According to r²SCAN+rVV10, monoclinic C10H16ClCuN4S2 (C2/c) has a mean Bader basin volume (N) of 10.9 Å³, a mean Bader basin volume (H) of 6.3 Å³, a mean Bader basin volume (Cu) of 18.1 Å³, a mean Bader basin volume (C) of 9.6 Å³, a mean Bader basin volume (S) of 29.7 Å³ and a mean Bader basin volume (Cl) of 32.2 Å³.

At the r2SCAN meta-GGA level, tetragonal Sc2MgAl (P4/mmm) shows an interband ε2 (3 eV) of 11 and an interband ε2 (5 eV) of 8.6.

According to r²SCAN+rVV10, CsTlRe2O8 (P-3m1) has an electrons per atom (filled shells, Cs 5p) of 6.0, a band centre from the valence band top (filled shells, Cs 5p) of -5.70 eV, an electrons per atom (filled shells, Tl 6s) of 1.9, a band centre from the valence band top (filled shells, Tl 6s) of -1.61 eV, an electrons per atom (filled shells, Tl 6p) of 0.4 and a band centre from the valence band top (filled shells, Tl 6p) of -3.61 eV.

At the r2SCAN meta-GGA level, BaRhP (Cmce) shows an elastic constant (C44) of 51.7 GPa, an elastic constant (C55) of 13.2 GPa and an elastic constant (C66) of 11.3 GPa.

According to r²SCAN+U, monoclinic LiFeF3 (P2_1/m) has a net magnetic moment of 0.0 μB per atom.

According to r2SCAN meta-GGA, hexagonal MgZnAl (P-62m) has an interband ε2 (3 eV) of 12 and an interband ε2 (5 eV) of 2.2.

According to r2SCAN meta-GGA, orthorhombic MnB2 (Immm) has a magnetisation of 0.19 T and a spin polarisation at Fermi level of 48 %. Measurements on MnB2 (AlB2 type, P6/mmm) find a saturation moment per atom of 0.0833 μB (bulk magnetic measurements).

According to r2SCAN meta-GGA, rhombohedral Mg6RhGa12 (R-3) has a states at the Fermi level per eV per atom of its element (Rh 4d) of 0.43, a states at the Fermi level per eV per atom of its element (Ga 4s) of 0.098 and a states at the Fermi level per eV per atom of its element (Ga 4p) of 0.30.